Compound, Symmetry, Theory, Reflectivity for light of wavelength 450 nm [%], Reflectivity for light of wavelength 550 nm [%], Reflectivity for light of wavelength 633 nm [%], Reflectivity for light of wavelength 650 nm [%]
Sr2RhPt3Zn4, P-4m2, r²SCAN, 52, 58, 62, 62
Mg3Ga2Sn, "P4/mmm, no. 123", r²SCAN, 76, 70, 78, 76